Calculated properties

HISS run on N on C's site with added H near the interface of nitrided SiO2 on the polar faces of 4H-SiC, 3.8 Å into the 4H-SiC from interface 1, the Si face, (0001), of 4H-SiC against nitrided SiO2 (remark: one site in one model; its depth differs with its charge; not checked against measurements) finished: E_b(H) at constant q = +1 (vs. free H atom, E_b > 0 means bound) = -0.36 eV, binding energy relative to an isolated H atom (positive if bound) with the Fermi level at the 4H-SiC valence band maximum = 2.17 eV
HISS run on near-interface V_O–H defect in the Al2O3/GaN(0001) stack, Ga-face (0001) GaN/a-Al2O3 interface 1, 1.1 Å into the Al2O3 (remark: one site in one model; includes a wider rearrangement of the stack; not checked against measurements) finished: E_b(H) at constant q = +1 (vs. free H atom, E_b > 0 means bound) = 3.65 eV